Computed values

ωB97M-V/SMD//B3LYP-D4 predicts that the aqueous cleavage of the Si-N bond of Si(NH2)(OH)2-NH2 (a cluster model of silicon nitride) by HO2⁻ (keeping its O-O bond) (3 further explicit waters, etchant at 1 mol/L, associative path) (remark: this method missed its lab check) has a ΔE$_{elec}$ of the product complex vs. separated reactants of -94.0 kJ mol⁻¹.

ωB97M-V/SMD//B3LYP-D4 gives the Si-Si bond-breaking attack of OH⁻(aq) on the Si(SiH$_3$)(OH)$_2$-SiH$_3$ cluster model of silicon (4 additional explicit water molecules, 1 M etchant, associative mechanism) (remark: this method missed its lab check) a ΔE$_{elec}$ of the product complex vs. separated reactants of -186.5 kJ mol⁻¹.

ωB97M-V/SMD//B3LYP-D4 gives aqueous acid attack by H$_3$O⁺ on cluster-modeled GaAs (Ga(OH)$_2$(H$_2$O)-AsH$_2$) with hydrolytic Ga-As bond rupture (1 extra explicit H2O, 1 M etchant, hydrolysis) (remark: this method missed its lab check; includes the metal's uptake of water; the metal may hold too few waters; with so few waters the separated reactants lie too high, so the etchant seems too reactive) a ΔE$_{elec}$ of the product complex vs. separated reactants of -62.9 kJ mol⁻¹.

ωB97M-V/SMD//B3LYP-D4 gives the aqueous cleavage of the Si-O bond of Si(OH)2-O in the ring Si(OH)2O(SiH2O)4 (a cluster model of SiO2) by HF2⁻ with NH4⁺ (3 extra explicit H2O, [preassociated etchant] = 1 M, associative mechanism) (remark: this method missed its lab check) a ΔE$_{elec}$ of the product complex vs. separated reactants of -56.1 kJ mol⁻¹.

ωB97M-V/SMD//B3LYP-D4 predicts that Ge-Ge bond cleavage by F⁻ in the germanium cluster model Ge(GeH$_3$)(OH)$_2$-GeH$_3$ in water (2 additional explicit water molecules, 1 M etchant, associative mechanism) (remark: this method missed its lab check) has a ΔE$_{elec}$ of the product complex vs. separated reactants of -47.3 kJ mol⁻¹.

ωB97M-V/SMD//B3LYP-D4 gives aqueous-phase scission of the silicon–germanium bond in Si(GeH$_3$)(OH)$_2$-GeH$_3$ (a molecular model for SiGe) by the HF$_2$⁻ ion (6 additional explicit water molecules, 1 M etchant, associative mechanism) (remark: this method missed its lab check) a ΔE$_{elec}$ of the product complex vs. separated reactants of -137.3 kJ mol⁻¹.

ωB97M-V/SMD//B3LYP-D4 predicts that the aqueous cleavage of the Sn-O bond of Sn(OH)3-OSn(OH)2CH3 (a cluster model of a tin-oxo resist) by H2O2 (keeping its O-O bond) (3 further explicit waters, etchant at 1 mol/L, a path on which the metal first binds the new group) (remark: this method missed its lab check; includes the metal's uptake of water; the metal may hold too few waters; forms with a further bridge, which can be much lower, were left out) has a ΔE$_{elec}$ of the product complex vs. separated reactants of -106.5 kJ mol⁻¹.